Calculated properties

crystal; symmetry; case; method; remark; mean Fermi velocity v_F [×10⁵ m/s]
NbS; P-6m2; r2SCAN structure; HSE06; -; 7.10
SrPb3; Pm-3m; geometry optimized at the r²SCAN level; PBEsol; the lattice has imaginary phonons at 295 K in one or more functionals; 9.21
La4Rh3; I-43d; geometry optimized at the r²SCAN level; r2SCAN; -; 2.94
BaPd2Sb2; P4/nmm; geometry optimized at the r²SCAN level; LAK; -; 5.91